{"compound": "H atom transfer from adsorbed CH3C(CH3)NCHC to the Si-terminated NiSi2(111) surface, leaving CH3C(CH2)NCHC*", "method": "harmonic transition-state theory on rev-vdW-DF2", "remark": "this method missed its lab check on barriers", "log10 of the forward rate coefficient in s⁻¹ at 200 °C": 7.3, "log10 of the forward rate coefficient in s⁻¹ at 300 °C": 8.1, "log10 of the forward rate coefficient in s⁻¹ at 400 °C": 8.7, "lg(k_rev/s⁻¹) at 300 °C, site-normalised, unit coverages": 8.4}
{"compound": "the reaction Al(acac)(CH3)* → Al(CH3)* + acac* on Mo(110)", "system": "acac: acetylacetonate", "method": "harmonic transition-state theory on optB88-vdW//rev-vdW-DF2", "remark": "the same calculation in rev-vdW-DF2 missed its lab check on barriers; DFT didn't follow the whole path", "log10 of the forward rate coefficient in s⁻¹ at 200 °C": 6.6, "log10 of the forward rate coefficient in s⁻¹ at 300 °C": 7.8, "log10 of the forward rate coefficient in s⁻¹ at 400 °C": 8.6, "lg(k_rev/s⁻¹) at 300 °C, site-normalised, unit coverages": 9.3}
{"compound": "*SiHBr → *SiBr + *H over W(110)", "method": "harmonic transition-state theory on rev-vdW-DF2", "remark": "this method missed its lab check on barriers", "log10 of the forward rate coefficient in s⁻¹ at 200 °C": 13.0, "log10 of the forward rate coefficient in s⁻¹ at 300 °C": 13.1, "log10 of the forward rate coefficient in s⁻¹ at 400 °C": 13.1, "lg(k_rev/s⁻¹) at 300 °C, site-normalised, unit coverages": 9.0}
{"compound": "the reaction CCC* → C2* + C* on Ru(10-15)", "method": "harmonic transition-state theory on optB88-vdW//rev-vdW-DF2", "remark": "the same calculation in rev-vdW-DF2 missed its lab check on barriers", "log10 of the forward rate coefficient in s⁻¹ at 200 °C": 2.4, "log10 of the forward rate coefficient in s⁻¹ at 300 °C": 4.2, "log10 of the forward rate coefficient in s⁻¹ at 400 °C": 5.5, "lg(k_rev/s⁻¹) at 300 °C, site-normalised, unit coverages": -3.4}
{"compound": "the reaction Al(CH3CH(CH2)CH3)I* → AlI* + CH3CH(CH2)CH3* on Al/Sc-terminated Al3Sc(111)", "method": "harmonic transition-state theory on r2SCAN+rVV10//rev-vdW-DF2", "remark": "the same calculation in rev-vdW-DF2 missed its lab check on barriers", "log10 of the forward rate coefficient in s⁻¹ at 200 °C": -0.7, "log10 of the forward rate coefficient in s⁻¹ at 300 °C": 1.6, "log10 of the forward rate coefficient in s⁻¹ at 400 °C": 3.3, "lg(k_rev/s⁻¹) at 300 °C, site-normalised, unit coverages": 4.9}
{"compound": "I atom transfer from adsorbed SiI2N(CH3)2 to the Si-terminated C54-TiSi2(111) surface, leaving SiIN(CH3)2*", "method": "harmonic transition-state theory on RPBE//rev-vdW-DF2", "log10 of the forward rate coefficient in s⁻¹ at 200 °C": 9.6, "log10 of the forward rate coefficient in s⁻¹ at 300 °C": 10.2, "log10 of the forward rate coefficient in s⁻¹ at 400 °C": 10.6, "lg(k_rev/s⁻¹) at 300 °C, site-normalised, unit coverages": 8.3}
{"compound": "reaction Mo(N(CH3)2)3* → Mo(N(CH3)2)2* + N(CH3)2* on Si-terminated tetragonal MoSi2(112)", "method": "harmonic transition-state theory on optB88-vdW//rev-vdW-DF2", "remark": "the same calculation in rev-vdW-DF2 missed its lab check on barriers; the surface itself rearranges; the barrier may be too low, as DFT didn't follow the whole path", "log10 of the forward rate coefficient in s⁻¹ at 200 °C": 7.1, "log10 of the forward rate coefficient in s⁻¹ at 300 °C": 8.2, "log10 of the forward rate coefficient in s⁻¹ at 400 °C": 8.9, "lg(k_rev/s⁻¹) at 300 °C, site-normalised, unit coverages": -2.6}
{"compound": "TiH(NH)F* → TiHF* + NH* on N/Ti-terminated TiN(100)", "method": "harmonic transition-state theory on optB88-vdW//rev-vdW-DF2", "remark": "the same calculation in rev-vdW-DF2 missed its lab check on barriers; the saddle has no imaginary mode on a rigid slab", "log10 of the forward rate coefficient in s⁻¹ at 200 °C": -14.1, "log10 of the forward rate coefficient in s⁻¹ at 300 °C": -9.3, "log10 of the forward rate coefficient in s⁻¹ at 400 °C": -6.0, "lg(k_rev/s⁻¹) at 300 °C, site-normalised, unit coverages": 8.3}
{"compound": "reaction Hacac* → acac* + H* on Al-terminated θ-CuAl2(001)", "system": "Hacac: acetylacetone (enol), acac: acetylacetonate", "method": "harmonic transition-state theory on optB88-vdW//rev-vdW-DF2", "remark": "the same calculation in rev-vdW-DF2 missed its lab check on barriers", "log10 of the forward rate coefficient in s⁻¹ at 200 °C": 11.9, "log10 of the forward rate coefficient in s⁻¹ at 300 °C": 12.1, "log10 of the forward rate coefficient in s⁻¹ at 400 °C": 12.3, "log10 of the probability of reaction per surface impingement from the gas at 300 °C": 0.0}
{"compound": "the reaction Al(CH3)3Cl* → Al(CH3)2Cl* + CH3* on Rh(211)", "method": "harmonic transition-state theory on rev-vdW-DF2", "remark": "this method missed its lab check on barriers; a pose with a barely broken bond is lower", "log10 of the forward rate coefficient in s⁻¹ at 200 °C": 12.4, "log10 of the forward rate coefficient in s⁻¹ at 300 °C": 12.6, "log10 of the forward rate coefficient in s⁻¹ at 400 °C": 12.7}
{"compound": "surface reaction HCOOH* + F* ⟶ HCOO* + HF* on the Ir(111) slab", "method": "harmonic transition-state theory on optB88-vdW//rev-vdW-DF2", "remark": "the same calculation in rev-vdW-DF2 missed its lab check on barriers; a lower minimum lies just before the saddle", "log10 k_fwd (s⁻¹ per site, unit coverages) at 200 °C": 13.0, "log10 k_fwd (s⁻¹ per site, unit coverages) at 300 °C": 13.1, "log10 k_fwd (s⁻¹ per site, unit coverages) at 400 °C": 13.1}
{"compound": "reaction CH3C* → CH3* + C* on N-terminated ε-TaN(10-11)", "method": "harmonic transition-state theory on r2SCAN+rVV10//rev-vdW-DF2", "remark": "the same calculation in rev-vdW-DF2 missed its lab check on barriers", "log10 of the forward rate coefficient in s⁻¹ at 200 °C": -6.0, "log10 of the forward rate coefficient in s⁻¹ at 300 °C": -2.7, "log10 of the forward rate coefficient in s⁻¹ at 400 °C": -0.3, "lg(k_rev/s⁻¹) at 300 °C, site-normalised, unit coverages": 1.6}
{"compound": "surface dissociation step SiClI2* + * → SiI2* + Cl* on Ni/Si-terminated NiSi(111)", "method": "harmonic transition-state theory on r2SCAN+rVV10//rev-vdW-DF2", "remark": "the same calculation in rev-vdW-DF2 missed its lab check on barriers", "log10 of the forward rate coefficient in s⁻¹ at 200 °C": 9.8, "log10 of the forward rate coefficient in s⁻¹ at 300 °C": 10.3, "log10 of the forward rate coefficient in s⁻¹ at 400 °C": 10.6}
{"compound": "reaction CN* → C* + N* on Hf/N-terminated HfN(100)", "method": "harmonic transition-state theory on r2SCAN+rVV10//rev-vdW-DF2", "remark": "the same calculation in rev-vdW-DF2 missed its lab check on barriers; the program warned about an electronic state; a much lower path may exist", "log10 of the forward rate coefficient in s⁻¹ at 200 °C": -23.3, "log10 of the forward rate coefficient in s⁻¹ at 300 °C": -17.1, "log10 of the forward rate coefficient in s⁻¹ at 400 °C": -12.8, "lg(k_rev/s⁻¹) at 300 °C, site-normalised, unit coverages": 2.6}
{"compound": "I atom transfer from adsorbed AlClI3 to the Al-terminated Al3Ti(110) surface, leaving AlClI2*", "method": "harmonic transition-state theory on rev-vdW-DF2", "remark": "this method missed its lab check on barriers; a bond is so stretched that an adsorbate may be little more than its pieces; further bonds break past the saddle", "log10 of the forward rate coefficient in s⁻¹ at 200 °C": 12.1, "log10 of the forward rate coefficient in s⁻¹ at 300 °C": 12.1, "log10 of the forward rate coefficient in s⁻¹ at 400 °C": 12.1}
{"compound": "surface reaction SiF2I* → SiFI* + F* on the Si-terminated MnP-type RhSi(011) surface (axes b < a < c)", "method": "harmonic transition-state theory on RPBE//rev-vdW-DF2", "log10 of the forward rate coefficient in s⁻¹ at 200 °C": 8.3, "log10 of the forward rate coefficient in s⁻¹ at 300 °C": 9.0, "log10 of the forward rate coefficient in s⁻¹ at 400 °C": 9.5, "lg(k_rev/s⁻¹) at 300 °C, site-normalised, unit coverages": 5.1}